Ag3Au2Bi [R32] | DFT-PBE | ΔE<sub>f</sub> 0.02 eV per atom
LiFeP [P4/nmm] | DFT-PBE | ΔE<sub>f</sub> -0.66 eV per atom
GeCrTe<sub>3</sub> [R-3, no. 148], two-dimensional structure, 2 layers thick | r²SCAN+D3(BJ) | mean nearest-neighbour distance 2.584 Å | vertical distance between the top and bottom atoms 10.41 Å | average interlayer distance d 6.949 Å
VNbS<sub>4</sub> [Cmmm, no. 65], (010) slab, 16.6 Å thick film | DFT-PBEsol | average DOS within approximately ±0.2 eV of the Fermi level 0.613 states/eV per atom
AlBN2 [Pmc21], (010) surface, 5.0 Å film | DFT-PBEsol | mean nearest-neighbour distance 1.638 Å | film thickness t from the outermost nuclear positions 3.162 Å | closest atom–atom distance 1.565 Å
In<sub>2</sub>PAs [P3m1, no. 156], (11-20) slab, 8.4 Å thick film | PET-MAD-S 1.6 (machine-learned potential) | E<sub>surf</sub> 0.55 J/m^2
cubic Heusler Mn<sub>3</sub>Ga | DFT-PBEsol (remark: not the ground state) | a-axis lattice constant 5.650 Å | mass per unit volume 8.639 g/cm3 | mean nearest-neighbour distance 2.446 Å | closest atom–atom distance 2.446 Å [expt.: Mn3Ga (D0_3, Fm-3m): a = 5.91 Å (cubic, out-of-plane parameter, film on V (001)); Mn3Ga (tetragonal, I4/mmm): density = 7184 kg/m³ (300 K, from X-ray cell)]
MoW<sub>2</sub>SeS<sub>5</sub>, two-dimensional structure | DFT-PBEsol (remark: doubtful) | electron affinity (EA) 3.80 eV
HfZrGe<sub>2</sub>O<sub>8</sub> [P422, no. 89] | MACE-MPA-0 (machine-learned potential) | G<sub>VRH</sub> 74.99 GPa | VRH-averaged elastic modulus E 202.3 GPa | single-crystal elastic constant C11 315.7 GPa | single-crystal elastic constant C12 202.6 GPa | single-crystal elastic constant C13 131.1 GPa | single-crystal elastic constant C33 452.1 GPa
MgZnO<sub>2</sub> [Cmmm, no. 65], neutral Mg<sub>i</sub> center, 32-atom supercell, referenced to the pure elements | DFT-r2SCAN (remark: doubtful: it includes the strain energy of another functional's geometry) | E<sub>f</sub> 0.88 eV
LaCeO<sub>3</sub> [P3m1, no. 156], neutral Vac<sub>La</sub> center, supercell of 30 atoms | DFT-PBEsol | average outward displacement of the defect's nearest neighbors 0.358 Å | maximum change in position of a host atom 0.782 Å
tungstenite (tungsten(IV) sulfide) [P6<sub>3</sub>/mmc, no. 194] | vdW-DF2 | calculated band gap E<sub>g</sub> 0.92 eV [expt.: band gap = 1.4 eV (2H, bulk, indirect)]
niobium(III) nitride (NbN), (10-10)-oriented slab, thickness t ≈ 8 Å | DFT-HSE06 (remark: doubtful: this k-mesh is coarse for a metal) | vacuum work function 3.54 eV
Ga4TeSSe2 [No. 156] | DFT-HSE06 | calculated band gap E<sub>g</sub> 1.39 eV
TiMoN<sub>2</sub>O<sub>2</sub> [C2/m, no. 12], (001) slab, 12.6 Å thick film | DFT-PBEsol | calculated smallest valence-to-conduction band gap at the same k-point 1.569 eV
SnGeSb<sub>2</sub>Se<sub>2</sub>Te<sub>3</sub> [Cm, no. 8], (010) slab, 8.9 Å thick film | MACE-MPA-0 (machine-learned potential) | E<sub>surf</sub> 0.14 J/m^2
GaAlN2 [Pmn21], (100) surface, 7.9 Å film | DFT-PBE | mean nearest-neighbour distance 1.868 Å | film thickness t from the outermost nuclear positions 6.446 Å | closest atom–atom distance 1.795 Å
Na<sub>4</sub>H<sub>3</sub>F [P4/mmm, no. 123] | DFT-PBE | average volume per atom 13.7 Å³ per atom
GaAlO<sub>3</sub> [R-3, no. 148], (10-11) slab, 12.1 Å thick film | optB88-vdW (remark: doubtful: it includes the strain energy of another functional's geometry) | E<sub>surf</sub> 2.15 J/m^2
PtCrSb<sub>2</sub>, (10-10)-oriented slab, approximately 7 Å thick, with Bi on the outermost Sb sites | AM05 | average DOS within approximately ±0.2 eV of the Fermi level 0.531 states/eV per atom | spin polarization near the Fermi level 24.00 % | largest local magnetic moment (spin contribution) 3.105 Bohr magnetons
AuTlSe<sub>2</sub> [I-4m2, no. 119], (100) slab, 3.7 Å thick film | r²SCAN+rVV10 (remark: doubtful: it includes the strain energy of another functional's geometry) | E<sub>surf</sub> 0.35 J/m^2
full-Heusler LiPd<sub>2</sub>Ge, (110) slab, 6.4 Å thick film | DFT (LDA) | vacuum work function 4.30 eV
gamma-InSe [R3m], Cl substituting for Se (site 1 of 2), 1 in 14 | PBE+D3(BJ) | a-axis lattice constant 4.060 Å | unit-cell edge length c 24.85 Å | mean dopant-site bond length (CN = 3) 2.730 Å | relative change in volume per atom 0.943 %
SnGeO<sub>4</sub> [Pnc2, no. 30], neutral Ge<sub>Sn</sub> center, supercell of 24 atoms | DFT-HSE06 | calculated largest E<sub>g</sub> near the Fermi energy 2.812 eV | calculated energy separation between the highest filled and lowest empty states 2.812 eV
corundum-type diindium trioxide [R-3c, no. 167], (0001) slab, 7.2 Å thick film | DFT-HSE06 | calculated band gap E<sub>g</sub> 3.07 eV [expt.: bulk In2O3 (corundum (α), R-3c): optical gap = 3.7 eV]
In2PSb [R3m] | PET-OMat-S (machine-learned potential) | lowest zone-centre optic mode frequency (negative when imaginary) 37.55 1/cm
Ca<sub>2</sub>AgZn [Amm2, no. 38] | DFT-PBEsol | ΔE<sub>f</sub> -0.26 eV per atom
CdSn5O6 [Pmm2], S substituting for O (site 1 of 4), 1 in 12 | r²SCAN+D3(BJ) | a-axis lattice constant 3.496 Å | unit-cell parameter b 12.65 Å | unit-cell edge length c 4.843 Å | mean dopant-site bond length (CN = 4) 2.717 Å | relative change in volume per atom 5.275 %
Cr23C6-type Ni<sub>23</sub>B<sub>6</sub> | optB88-vdW | largest local magnetic moment (spin contribution) 0.379 Bohr magnetons
HAlO<sub>2</sub>, neutral Vac<sub>O</sub> center (3-fold site) in a sheet, supercell of 32 atoms | DFT-PBEsol | vertical distance between the top and bottom atoms 5.335 Å | average outward displacement of the defect's nearest neighbors -1.032 Å | maximum change in position of a host atom 1.037 Å
Cu3Au-type PdCu<sub>3</sub>, Pt<sub>Pd</sub> center, site fraction 1/8 | WC (remark: doubtful: it includes the strain energy of another functional's geometry) | substitution energy E<sub>sub</sub> -0.18 eV
BiSb<sub>3</sub>Se<sub>2</sub>Te<sub>4</sub> [Cm, no. 8] | r²SCAN+rVV10 | calculated energy separation between the highest filled and lowest empty states 0.081 eV